Crystal & Case & Functional & Remark & Ground-state QTAIM charge of C [e] & C Bader charge (core-hole state, incl. hole charge) [e] & Extra electrons in the adsorbate's Bader volumes with the core hole relative to the ground state (overestimate of charge transfer) \\
\hline
SiO$_2$(101) (α-cristobalite, single SiOH: 4.9 nm⁻²) & C atom (bonded to H, 2 C and Sc; C-C 1.42 to 1.43 Å, C-Sc 2.43 Å) of intact adsorbed ScCp3, adsorbed at an areal density of 0.61/nm² & r2SCAN on r2SCAN+rVV10 geometries & partly dissociated, with a bond stretched by over 18% & -0.33 & -1.33 & 0.07 \\
hydroxylated m-HfO$_2$($\bar{1}$11) termination (per nm²: 2.3 terminal OH, 2.3 μ-OH, 2.3 H$_2$O) & C atom (in C2H3O2; bonded to 3 H and C) of reacted acetic acid (split into C2H3O2 (on Hf) and H (on O)), adsorbed at an areal density of 0.76/nm² & r2SCAN on r2SCAN+rVV10 geometries & other products may be lower & -0.02 & -1.12 & 0.13 \\